Simulation summary

According to PET-MAD-S 1.6 (machine-learned potential), Ti₃B₃N [Cmcm] (remark: without LO-TO splitting) has a highest zone-center phonon of 809 cm-1.

According to SevenNet-0 (machine-learned potential), V₇Rh [I4/mmm] (remark: without LO-TO splitting) has a highest zone-center phonon of 222 cm-1.

At the PET-MAD-S 1.6+D3(BJ) (machine-learned potential) level, FrKCl₂ [R-3m] (remark: without LO-TO splitting) shows a highest zone-center phonon of 134 cm-1.

According to MACE-MPA-0 (machine-learned potential), BaCu₂Si [P6₃/mmc] (remark: without LO-TO splitting) has a highest zone-center phonon of 281 cm-1.

According to PBEsol, MoRu2Ni2 [I4mm] (remark: without LO-TO splitting) has a highest zone-center phonon of 254 cm-1.

According to PBEsol, NaCoNi₂O₆ [C2/m] (remark: without LO-TO splitting) has a highest zone-center phonon of 630 cm-1.

According to PBEsol, Ti₆Ir₅ [Cmmm] (remark: without LO-TO splitting) has a highest zone-center phonon of 322 cm-1.

At the r2SCAN level, Mn₂Fe₃Al₃ [Immm] (remark: without LO-TO splitting) shows a highest zone-center phonon of 436 cm-1.